monoclinic AlWO<sub>4</sub>(20-1)/orthorhombic MgB<sub>7</sub>(011) junction by r2SCAN+rVV10 with HSE06 band edges => valence band offset (AlWO<sub>4</sub> relative to MgB<sub>7</sub>) -0.922 eV, conduction band offset (AlWO<sub>4</sub> relative to MgB<sub>7</sub>) -0.745 eV
orthorhombic HfGe<sub>2</sub>(001) on orthorhombic BiNbO<sub>4</sub>(010) by r2SCAN+rVV10 with HSE06 band edges (remark: this method failed a lab check: a barrier's change between two metals on one substrate) => φ<sub>Bn</sub> 1.69 eV, φ<sub>Bp</sub> 2.45 eV
F-43m InP(111)B on P3121 Se(10-10) by r2SCAN+rVV10 => work of separation per unit area 0.810 J/m², shortest interfacial contact distance 2.25 angstrom, interfacial dipole shift -1.05 eV
P63/mmc C(0001) on F-43m BeSe(110) by r2SCAN+rVV10 (remark: this method failed a lab check: work of separation) => work of separation per unit area 0.251 J/m²
amorphous Ge0.6Sc0.4O1.8 on GaN by r2SCAN with hybrid band edges (remark: a learned potential made the glass) => valence band offset (VBO, barrier for holes from GaN into Ge<sub>0.6</sub>Sc<sub>0.4</sub>O<sub>1.8</sub>) 1.40 eV
cubic BaSnO<sub>3</sub>(100) covered by rhombohedral Tl<sub>2</sub>O(0001) by r2SCAN+rVV10 => work of separation per unit area 0.710 J/m², shortest interfacial contact distance 2.69 angstrom, interfacial dipole shift -0.239 eV
monolayer YOI stacked on monolayer ZrSe<sub>2</sub> by r2SCAN+rVV10 with HSE06 band edges => conduction band offset (YOI relative to ZrSe<sub>2</sub>) 2.50 eV
In2Se3-tet on BiI3 by r2SCAN+rVV10 => E<sub>b</sub> 10.1 meV/Å², interlayer spacing 3.65 angstrom, dipole-induced potential step at the interface 0.0175 eV
cubic Pt(100) on tetragonal Ba<sub>2</sub>PbO<sub>4</sub>(001) by r2SCAN+rVV10 with HSE06 band edges (remark: this method failed a lab check: a barrier's change between two metals on one substrate) => φ<sub>Bn</sub> -0.0674 eV, φ<sub>Bp</sub> 2.48 eV
monolayer SnSe stacked on monolayer Bi<sub>2</sub>Te<sub>2</sub>Se by r2SCAN+rVV10 (remark: unreliable, as it has next to no gap) => E<sub>b</sub> 18.9 meV/Å², interlayer spacing 3.36 angstrom, dipole-induced potential step at the interface -0.0636 eV
monolayer MgI<sub>2</sub> stacked on monolayer MoSeS by r2SCAN+rVV10 with HSE06 band edges => conduction band offset (MgI<sub>2</sub> relative to MoSeS) 1.83 eV
Cr(110) on CaMoO4(001) (scheelite structure) by r2SCAN+rVV10 (remark: this method failed a lab check: a work of adhesion's change between two substrates) => interface separation energy 1.82 J/m², interfacial work of adhesion (bounded above by 2γ of the metal) 1.82 J/m², Young's contact angle 115 °
cubic Au(111) on cubic Si(111), lattice match 2 by r2SCAN+rVV10 with HSE06 band edges (remark: this method failed a lab check: a barrier's change between two metals on one substrate) => φ<sub>Bn</sub> 0.765 eV, φ<sub>Bp</sub> 0.351 eV; vs experiment: Au on Si: Schottky barrier for electrons 0.81 eV (n-type, etched surface), Schottky barrier for holes 0.34 eV (p-type Si)
P63mc ZnO(11-20) on R-3 ZnSnF6(01-12) by r2SCAN+rVV10 with HSE06 band edges => valence band offset (ZnO relative to ZnSnF<sub>6</sub>) 2.21 eV, conduction band offset (ZnO relative to ZnSnF<sub>6</sub>) -1.59 eV
cubic Sc<sub>4</sub>C<sub>3</sub>(100)/rhombohedral Ga<sub>2</sub>O<sub>3</sub>(01-12) junction by r2SCAN+rVV10 with HSE06 band edges => valence band offset (Sc<sub>4</sub>C<sub>3</sub> relative to Ga<sub>2</sub>O<sub>3</sub>) 4.00 eV, conduction band offset (Sc<sub>4</sub>C<sub>3</sub> relative to Ga<sub>2</sub>O<sub>3</sub>) 0.337 eV
BiScO3/LaScO3 on LaScO3(001) by a dielectric-dependent hybrid with spin–orbit coupling => valence band offset (BiScO<sub>3</sub> relative to LaScO<sub>3</sub>) 0.878 eV, calculated energy gap of BiScO<sub>3</sub> 3.47 eV, calculated energy gap of LaScO<sub>3</sub> 6.17 eV
Zr2MoIn (P4/mmm) by r2SCAN => calculated density 7.98 g/cc, E<sub>compound</sub> − E<sub>competing</sub> phases 9 meV per atom, atomization energy per atom 5.13 eV per atom, density of states at the Fermi level 0.55 per eV per atom
double perovskite Sr2CdWO6 (P2_1/c) by r2SCAN => average volume per atom 14 Å^3/atom
monolayer WS<sub>2</sub> stacked on monolayer BiOI by r2SCAN+rVV10 with HSE06 band edges (remark: this method failed a lab check: barrier for holes) => valence band offset (BiOI relative to WS<sub>2</sub>) -0.938 eV
RbLaS2(10-14) with a CoSi(100) overlayer by r2SCAN+rVV10 with HSE06 band edges (remark: this method failed a lab check: a barrier's change between two metals on one substrate) => φ<sub>Bn</sub> 1.38 eV, φ<sub>Bp</sub> 2.05 eV
Li(110) on Al-ended Ti2AlC(0001) (211 MAX structure) by r2SCAN+rVV10 => interface separation energy 1.68 J/m², interfacial work of adhesion (bounded above by 2γ of the metal) 1.10 J/m², Young's contact angle 0 °, interfacial separation 2.15 angstrom
P42/nmc HgI2(001) on P63/mmc MoSe2(0001) by r2SCAN+rVV10 => work of separation per unit area 0.215 J/m², shortest interfacial contact distance 3.63 angstrom, interfacial dipole shift -0.0164 eV
hexagonal CaIn<sub>2</sub>P<sub>2</sub>(10-12) covered by hexagonal Mg(0001), lattice match 4 by r2SCAN+rVV10 => shortest interfacial contact distance 2.49 angstrom, interfacial dipole shift -0.611 eV
Zr<sub>3</sub>C<sub>2</sub>Sb (P6<sub>3</sub>/mmc) by r2SCAN => calculated density 7.11 g/cc, E<sub>compound</sub> − E<sub>competing</sub> phases -13 meV per atom, atomization energy per atom 6.76 eV per atom, density of states at the Fermi level 0.36 per eV per atom
hexagonal CaIn<sub>2</sub>P<sub>2</sub>(0001) covered by orthorhombic Y<sub>3</sub>Ge<sub>4</sub>(001) by r2SCAN+rVV10 => shortest interfacial contact distance 2.71 angstrom, interfacial dipole shift -1.27 eV
tetragonal K<sub>2</sub>UO<sub>4</sub>(001) covered by cubic Si(100) by r2SCAN+rVV10 => work of separation per unit area 0.581 J/m², shortest interfacial contact distance 1.67 angstrom, interfacial dipole shift 2.74 eV
hexagonal MoTe<sub>2</sub>(0001) covered by orthorhombic RuSb<sub>2</sub>(010), lattice match 2 by r2SCAN+rVV10 => work of separation per unit area 0.403 J/m², shortest interfacial contact distance 3.45 angstrom, interfacial dipole shift 0.160 eV
cubic Al(100) covered by orthorhombic TiGe<sub>2</sub>(111), lattice match 3 by r2SCAN+rVV10 => work of separation per unit area 1.55 J/m², shortest interfacial contact distance 2.44 angstrom, V<sub>CPD</sub> 0.164 eV
cubic AlAs(111)A covered by cubic Ir(111) by r2SCAN+rVV10 (remark: this method failed a lab check: work of separation) => work of separation per unit area 2.36 J/m²
WSi<sub>2</sub>(110)/single-layer MoSSe (S side down) by r2SCAN+rVV10 with HSE06 band edges (remark: this method failed a lab check: a barrier's change between two contacts, against spectra) => φ<sub>Bn</sub> 0.439 eV, φ<sub>Bp</sub> 1.51 eV
C2/m Al2O3(100) on Cmcm KCuO2(010) by r2SCAN+rVV10 => work of separation per unit area 0.351 J/m², shortest interfacial contact distance 2.85 angstrom, interfacial dipole shift 0.651 eV
TiSe2(0001) deposited on Ag2BaSnSe4(001) by r2SCAN+rVV10 (remark: this method failed a lab check: work of separation) => work of separation per unit area 0.254 J/m²